Calculated properties

| compound | case | functional | remark | computed gap of the cell at Γ (before the molecule comes) [eV] | computed gap of the cell at Γ (with the molecule beside it, before it reacts) [eV] |
|---|---|---|---|---|---|
| MgSiO3 with an amorphous structure | reaction Si-O + H2O → Si-OH + H-O of one molecule with one Si-O bond, at one 1.6 Å bond between the attacked Si (bonded to 4 O) and the leaving O (bonded to 1 Si and 3 Mg, at 116°, 118° and 139° to the bond), selected for its low transition state | PBE0-D3(BJ) on r²SCAN+rVV10 geometries | a learned potential made the glass | 5.81 | 6.23 |